First-principles data

| Formula | Space group | System | measured | Theory | Remark | net magnetization [μ_B/atom] |
|---|---|---|---|---|---|---|
| CrVO4-type iron phosphate | - | FM | - | rSCAN | - | 0.8 |
| epsilon-cobalt | #213 | - | Co (hexagonal, P63/mmc): saturation moment per atom 1.71 μB (low temperature) | DFT (LDA) | - | 1.6 |
| tetragonal Al16Mn7Y6 | #139 | - | - | DFT (PBE) | - | 0.0 |
| Mn3Ag2Zn5 | P4/mmm | - | - | DFT (LDA) | - | 0.8 |
| Fe3Ni5 | Pm | - | - | DFT (PBEsol) | - | 1.3 |
| tetragonal Sn2In6FeLa2 | #123 | - | - | DFT (PBE) | - | 0.0 |
| trigonal Ag5Cr2O6 | #162 | - | - | PBE+U | - | 0.4 |
| FeCo2Pt | Pmm2 | +2.4% uniaxial strain along [010] | - | DFT (LDA) | - | 1.5 |
| hexagonal ordered Ba0.5Ca0.5VO3 | #187 | lattice fixed to that of BaCaMn2O6 | - | DFT (PBE) | - | 0.1 |
| VTiO4 | - | 2D sheet, uniaxially strained in-plane by +0.75%, normal to a shortest lattice vector | - | WC | - | 0.2 |
| cubic GaCoW2 | #225 | lattice fixed to that of Fe2CoGa | - | DFT (PBE) | doubtful | 0.3 |
| tetragonal CoK2P2O7 | #113 | - | - | DFT (r2SCAN) | - | 0.0 |